Simulation summary

1. NbO2 (P21/c): r2SCAN elastic constant (C46) -25.7 GPa
2. AgLaSe2 (P212121, No. 19): r2SCAN+rVV10 elastic constant (C44) 25.1 GPa, elastic constant (C55) 22.1 GPa, elastic constant (C66) 20.1 GPa
3. Cu2CaSr3O6 (Cm, No. 8): r2SCAN elastic constant (C11) 219 GPa, elastic constant (C12) 92.1 GPa, elastic constant (C13) 61.4 GPa, elastic constant (C22) 225 GPa, elastic constant (C23) 53.3 GPa, elastic constant (C33) 168 GPa
4. Ga2Ge2O7 (C2/m, No. 12): r2SCAN elastic constant (C44) 72.4 GPa, elastic constant (C55) 59.4 GPa, elastic constant (C66) 62.5 GPa, elastic constant (C15) 42.4 GPa, elastic constant (C25) -4.4 GPa, elastic constant (C35) -21.6 GPa
5. NbNa3O4 (C2/m, No. 12): r2SCAN elastic constant (C44) 38.2 GPa, elastic constant (C55) 41.0 GPa, elastic constant (C66) 58.7 GPa, elastic constant (C15) 12.2 GPa, elastic constant (C25) -8.4 GPa, elastic constant (C35) 2.9 GPa
6. Nb2ScSr3O9 (P-3m1, No. 164): r2SCAN elastic constant (C11) 293 GPa, elastic constant (C12) 104 GPa, elastic constant (C13) 120 GPa, elastic constant (C33) 280 GPa, elastic constant (C44) 107 GPa, elastic constant (C14) -20.7 GPa
7. Nd(NO3)(SO4)·3H2O (P21/m, No. 11): r2SCAN+rVV10 elastic constant (C44) 21.4 GPa, elastic constant (C55) 16.3 GPa, elastic constant (C66) 21.9 GPa, elastic constant (C15) 1.3 GPa, elastic constant (C25) -7.0 GPa, elastic constant (C35) -1.7 GPa
8. In2Zn9Y (R-3m, No. 166): r2SCAN (remark: elastically unstable) elastic constant (C11) 82.6 GPa, elastic constant (C12) 97.1 GPa, elastic constant (C13) 45.8 GPa, elastic constant (C33) 154 GPa, elastic constant (C44) 16.7 GPa, elastic constant (C14) 27.3 GPa
9. AgCuLa2Si2 (P-6m2, No. 187): r2SCAN elastic constant (C11) 159 GPa, elastic constant (C12) 51.2 GPa, elastic constant (C13) 59.0 GPa, elastic constant (C33) 103 GPa, elastic constant (C44) 45.4 GPa
10. Pt6Zn2B (Fm-3m): r2SCAN elastic constant (C11) 296 GPa, elastic constant (C12) 187 GPa, elastic constant (C44) 55.2 GPa
11. Y5SbSe4 (Immm, No. 71): r2SCAN+rVV10 elastic constant (C11) 132 GPa, elastic constant (C12) 22.2 GPa, elastic constant (C13) 89.0 GPa, elastic constant (C22) 200 GPa, elastic constant (C23) 21.2 GPa, elastic constant (C33) 136 GPa
12. K3ErV2O8 (P-3m1): r2SCAN elastic constant (C11) 123 GPa, elastic constant (C12) 32.6 GPa, elastic constant (C13) 19.4 GPa, elastic constant (C33) 81.5 GPa, elastic constant (C44) 15.2 GPa, elastic constant (C14) -6.4 GPa
13. HfFePt2 (P4/mmm): r2SCAN elastic constant (C11) 280 GPa, elastic constant (C12) 169 GPa, elastic constant (C13) 151 GPa, elastic constant (C33) 349 GPa, elastic constant (C44) 107 GPa, elastic constant (C66) 155 GPa
14. CoInNbS3 (P21/m): r2SCAN elastic constant (C44) 34.9 GPa, elastic constant (C55) 24.4 GPa, elastic constant (C66) 15.2 GPa, elastic constant (C15) 8.7 GPa, elastic constant (C25) 3.4 GPa, elastic constant (C35) 29.7 GPa
15. Pd2FeO6 (P-31m, No. 162): r2SCAN+rVV10 elastic constant (C11) 309 GPa, elastic constant (C12) 99.4 GPa, elastic constant (C13) 27.3 GPa, elastic constant (C33) 46.7 GPa, elastic constant (C44) 15.7 GPa, elastic constant (C15) 8.4 GPa
16. 3R-MoSe2: r2SCAN+rVV10 elastic constant (C11) 186 GPa, elastic constant (C12) 46.7 GPa, elastic constant (C13) 14.1 GPa, elastic constant (C33) 43.9 GPa, elastic constant (C44) 15.4 GPa, elastic constant (C14) 3.7 GPa
17. BiLa4SbAs2 (P2/m, No. 10): r2SCAN+rVV10 elastic constant (C44) 52.3 GPa, elastic constant (C55) 52.0 GPa, elastic constant (C66) 37.2 GPa, elastic constant (C15) -18.0 GPa, elastic constant (C25) 18.2 GPa, elastic constant (C35) 0.1 GPa
18. Y3ScMg (C2/m): r2SCAN elastic constant (C46) 0.4 GPa
19. Al9Pd2La3 (Immm, No. 71): r2SCAN elastic constant (C44) 62.2 GPa, elastic constant (C55) 71.5 GPa, elastic constant (C66) 57.1 GPa
20. W3Ta3B4 (Amm2, No. 38): r2SCAN elastic constant (C11) 543 GPa, elastic constant (C12) 192 GPa, elastic constant (C13) 197 GPa, elastic constant (C22) 580 GPa, elastic constant (C23) 190 GPa, elastic constant (C33) 571 GPa
21. LaZr2Zn9 (R-3m): r2SCAN elastic constant (C11) 166 GPa, elastic constant (C12) 60.8 GPa, elastic constant (C13) 65.0 GPa, elastic constant (C33) 159 GPa, elastic constant (C44) 64.0 GPa, elastic constant (C14) -1.8 GPa
22. AgAsSeO6 (P312, No. 149): r2SCAN elastic constant (C11) 277 GPa, elastic constant (C12) 123 GPa, elastic constant (C13) 49.5 GPa, elastic constant (C33) 87.1 GPa, elastic constant (C44) 13.4 GPa, elastic constant (C15) 3.1 GPa
23. NH4La(C2O4)2 (P21/c, No. 14): r2SCAN+rVV10 elastic constant (C44) 39.9 GPa, elastic constant (C55) 18.3 GPa, elastic constant (C66) 13.5 GPa, elastic constant (C15) 5.0 GPa, elastic constant (C25) 2.4 GPa, elastic constant (C35) 15.7 GPa
24. AlMg30CuO32 (P4/mmm, No. 123): r2SCAN elastic constant (C11) 299 GPa, elastic constant (C12) 100 GPa, elastic constant (C13) 102 GPa, elastic constant (C33) 300 GPa, elastic constant (C44) 151 GPa, elastic constant (C66) 150 GPa
25. K3La(AsO4)2 (P21): r2SCAN elastic constant (C11) 73.3 GPa, elastic constant (C12) 25.2 GPa, elastic constant (C13) 30.1 GPa, elastic constant (C22) 90.8 GPa, elastic constant (C23) 34.4 GPa, elastic constant (C33) 114 GPa
26. CoNd2Ge2 (C2/m, No. 12): r2SCAN elastic constant (C11) 102 GPa, elastic constant (C12) 49.1 GPa, elastic constant (C13) 32.4 GPa, elastic constant (C22) 154 GPa, elastic constant (C23) 38.1 GPa, elastic constant (C33) 149 GPa
27. Sc4AsP3 (Cmmm): r2SCAN elastic constant (C11) 185 GPa, elastic constant (C12) 38.8 GPa, elastic constant (C13) 74.7 GPa, elastic constant (C22) 222 GPa, elastic constant (C23) 38.9 GPa, elastic constant (C33) 184 GPa
28. TaMo4Se10 (P1): r2SCAN+rVV10 elastic constant (C24) -2.1 GPa, elastic constant (C25) 1.8 GPa, elastic constant (C26) -0.6 GPa, elastic constant (C34) -30.2 GPa, elastic constant (C35) -2.8 GPa, elastic constant (C36) -3.1 GPa
29. GaYCa (Pnma, No. 62): r2SCAN elastic constant (C44) 29.6 GPa, elastic constant (C55) 34.9 GPa, elastic constant (C66) 42.2 GPa
30. NbTiSi (P-62m, No. 189): r2SCAN elastic constant (C11) 307 GPa, elastic constant (C12) 112 GPa, elastic constant (C13) 125 GPa, elastic constant (C33) 264 GPa, elastic constant (C44) 111 GPa
31. Fe2NiSe4 (C2/m, No. 12): r2SCAN elastic constant (C46) 1.9 GPa
32. In2(N2H6)F8·2H2O (P-1, No. 2): r2SCAN+rVV10 elastic constant (C45) 2.5 GPa, elastic constant (C46) 1.1 GPa, elastic constant (C56) -2.8 GPa